DFT results

| Crystal | Symmetry | Case | Theory | Remark | Result |
|---|---|---|---|---|---|
| KH2PO3S | Cm, #8 | - | PBEsol | doubtful | reciprocal of the direction-averaged inverse hole effective mass 6.846 m_e |
| Na4K2I5Cl | C2/m, #12 | +3.6% shear strain between [010] and [001] | r2SCAN | - | reciprocal of the direction-averaged inverse hole effective mass 1.003 m_e; shear stress 0.297 GPa |
| ilmenite-type ZnSnO3 | R-3 | - | mBJ | doubtful | reciprocal of the direction-averaged inverse hole effective mass 2.865 m_e |
| BiPTe2S4 | P1, #1 | - | PBEsol | doubtful | reciprocal of the direction-averaged inverse hole effective mass 0.886 m_e |